Calculated properties

Nb<sub>7</sub>Sn (space group Im-3m) was studied in DFT-PBE, where its K<sub>0</sub> equals 168 GPa.